| Compound | Symmetry | Functional | ΔE_f [eV/atom] |
|---|---|---|---|
| tetragonal NbTiSb | P4/nmm | r²SCAN | -0.3 |